DFT results

HSE run on BeTl2SiTe4 (I-42m), (100) surface, 4.2 Å film finished: surface energy σ = 0.19 J m-2
HSEsol run on MgZnSe2 (Pmn21), (100) surface, 4.1 Å film finished: calculated bandgap energy = 3.73 eV
PBEsol+SOC run on Mn3CdGe2 (manganese cadmium germanide) (P6/mmm, hexagonal) finished: calculated bandgap energy = 0.00 eV
r²SCAN run on ordered Ga0.4Al0.6As0.8Sb0.2 (Imm2, orthorhombic), As_Al^× (site 1 of 3), 30-atom simulation cell finished: mean outward relaxation of the nearest neighbours around the defect = 0.145 angstrom, largest displacement of a host atom = 0.151 angstrom
HSE12 run on (11-20) intermetallic Mg4IrPdIn2 surface (P-6m2, hexagonal), d_slab = 11.5 Å finished: DOS within ~0.2 eV of EF = 0.449 states/eV per atom
HSE run on TiVO4 (Pmma), (100) surface, 5.7 Å film (remark: doubtful: it includes the strain energy of another functional's geometry) finished: surface energy σ = 0.69 J m-2
HSE run on Ga3Al2BAs6 (P3m1), neutral B-on-Ga antisite (site 1 of 3), 48-atom cell finished: calculated largest Eg near the Fermi energy = 0.812 eV, calculated energy gap between occupied and unoccupied states = 0.812 eV
HLE16 run on MgV4O10 (P-1) finished: highest spin magnetic moment among all atomic sites = 1.351 Bohr magnetons
HSE run on ScAlN2, (001) film, about 8 Å thick ({100} on the underlying cubic axes), with Y for the outermost Sc finished: calculated bandgap energy = 0.26 eV
GGA-PBEsol run on YbCeSe3 (ytterbium cerium selenide) (Cmcm, orthorhombic), (110) facet, d_slab = 11.4 Å finished: mean NN distance = 2.774 angstrom, height difference between the highest and lowest nuclei in the film = 10.24 angstrom, shortest interatomic distance d_min = 2.734 angstrom
r²SCAN run on intermetallic Ta4Co5, (100) surface slab, ~12 Å slab cut parallel to {110} of the cubic parent structure, with Ni occupying the outermost Co sites finished: calculated bandgap energy = 0.00 eV
PET-OMAD-S (machine-learned potential) run on intermetallic Hf4CuZn3 (P4/mmm, tetragonal) finished: ΔHf = -0.20 eV per atom
r²SCAN run on intermetallic CaLaY2Ru (P4/mmm, tetragonal), Ca_La^×, 30-atom simulation cell finished: DOS within ~0.4 eV of EF = 0.913 states/eV per atom
MS-B86bl run on Ir8Rh (I4/mmm), (100) surface, 16.2 Å film (remark: doubtful: it includes the strain energy of another functional's geometry) finished: surface energy σ = 3.34 J m-2
WC run on ordered Ba1.5Sr1.5LaIn4 (I4/mmm, tetragonal) (remark: doubtful: it includes the strain energy of another functional's geometry) finished: enthalpy of mixing ΔH_mix from the P4/mmm end members Sr3LaIn4 and Ba3LaIn4 = -0.583 meV atom⁻¹
HSE06+D3(BJ) run on Sr3Sb2S4Te2 (R-3m, rhombohedral), V_S^× (next to 3 Sb and 3 Sr), pure-element reservoirs, 33-atom supercell (remark: doubtful: it includes the strain energy of another functional's geometry) finished: defect formation enthalpy ΔHf = 3.12 eV